Computed values

We ran GGA-PBEsol on Cd substituting for La (site 2 of 2) in La2W2O9 (space group P-1) (1 in 4) and found that its ΔE_sub is 8.99 eV.
When a neutral Ni-on-Ir antisite defect (Ni_{Ir}) in YScIrNi (space group F-43m) (periodic cell with 32 atoms) is calculated with r²SCAN+rVV10, the density of electronic states g(E) within roughly 0.4 eV on either side of the Fermi level is 0.563 states/eV per atom.
We ran HSE on a neutral native Si interstitial (Si_{i}) in SrCaZn2Si2 (space group P-3m1) (periodic cell with 24 atoms) and found that its density of electronic states g(E) within roughly 0.4 eV on either side of the Fermi level is 0.270 states/eV per atom.
When a Sb dopant on a P site (Sb_{P}) in wurtzite InP (space group P6_3mc) (Sb doping level: 25%) is calculated with DD-PBE0, the theoretical gap between the highest occupied and lowest unoccupied levels is 0.000 eV.
We ran HSE on the (11-20) surface of HgGa4Sb4Te (space group R3m) (8.7 Å film) and found that its surface formation energy is 0.41 J/m2.
When a neutral native Mg interstitial (Mg_{i}) in Mg2CdZnS4 (space group P3m1) (48-atom supercell, elemental reference states) is calculated with GGA-PBEsol, the E_f is 1.14 eV.
When a neutral O interstitial in Fe4RhPt (space group F-43m) (24-atom cell) is calculated with DFT-LDA, the density of electronic states g(E) within roughly 0.4 eV on either side of the Fermi level is 1.133 states/eV per atom, the degree of spin polarisation around E_F is 13.96 %, the net magnetic moment of the simulation cell (spin only) is 40.03 μ_B and the max. atomic spin moment m_s is 2.497 μ_B.
We ran GGA-PBEsol on the (11-20) surface plane of MgZn2P2 (space group P-3m1) (film thickness 5.9 Å) and found that its surface formation energy is 0.94 J/m2.
When the (110) surface plane of Ba2CaTeO6 (space group Fm-3m) (film thickness 11.8 Å) is calculated with MS0, the E_vac − E_VBM is 5.45 eV.
We ran r²SCAN on the (11-20) surface plane of HgZn4STe4 (space group R3m) (film thickness 6.4 Å) and found that its electron affinity is 3.63 eV.
When a neutral Ge-on-Ga antisite defect (Ge_{Ga}) in Sc2Ga2GeO8 (space group C2/m) (26-atom supercell, elemental reference states) is calculated with PET-OMat-S+D3(BJ) (machine-learned potential), the E_f is 1.93 eV.
When Ti3Ir2NiGa3 (space group P-62m) is calculated with r²SCAN, the bulk modulus K is 189 GPa.